First-principles data

Calculations on Nb3In (space group #123) with GGA-PBEsol yield a N(E) within ~0.4 eV of E_F of 0.654 states/eV per atom.